Simulation summary

HSE06 gives NaYW2O8 (C2/m) a calculated lowest direct bandgap of 5.16 eV and a calculated band gap including spin-orbit coupling of 5.09 eV.
r²SCAN+rVV10 gives TiB12 (#225) (spin-unpolarized) a volume per atom of 7.6 Å^3/atom.
r2SCAN predicts that LiAg3 (#221) has a bulk modulus K of 76 GPa.
r2SCAN gives the (011) surface of ZrTiMo (Imma) a γ_surf of 2.27 J/m².
r2SCAN gives Sr2Au6Zn3 (11-26) (#167) (remark: on (11−26), O next to Sr, H to Au) an Ea(H2O* dissociation, r2SCAN) of 0.54 eV, a DFT-r2SCAN energy of side-by-side H2O dissociation products of -1.01 eV and a r2SCAN transition-state energy for H2O dissociation of -0.243 eV.
r²SCAN+rVV10 gives AgMg2InSe4 (11-2) (#8) a γ_surf of 0.57 J/m².
HSE06+D3 gives TlInSe2 (#140) a net spin moment of 0.00 Bohr magnetons per atom.
HSE06 gives CdSb2 (#98) a calculated lowest direct bandgap of 0.75 eV.
r2SCAN gives pyrochlore Er2Sn2O7 a volume per atom of 12.5 Å^3/atom.
DD-RSH-CAM with spin-orbit coupling predicts that Pb3O2Br2 (#62) has a calculated VBM–CBM gap of 3.82 eV.
r2SCAN predicts that Ta3In (100) (#225) has a γ_surf of 2.16 J/m².
the study of adsorption in BEEF-vdW (on RPBE's structures) gives HfTaB3 (131) (#63) a Bayesian error estimate σ for the adsorption energy of hydrogen (BEEF-vdW) of 0.07 eV.
r2SCAN gives a dilute solid solution of germanium in B20 CoSi a solution enthalpy ΔH_sol of germanium of 0.15 eV, an E_sol(Ge) at the solubility limit of 0.36 eV and a volume change per Ge solute atom of 2.8 Å³.
HSE06 gives Hg2ZnTe3 (#9) a calculated VBM–CBM gap of 0.65 eV.
HSE06 predicts that CdIn4P4Se (#160) has a calculated VBM–CBM gap of 1.25 eV.
r²SCAN+rVV10 predicts that the (110) surface of Ga2SiTe (I-42d) has a semilocal IP of 4.92 eV and a CBM depth below vacuum (semi-local functional) of 3.88 eV.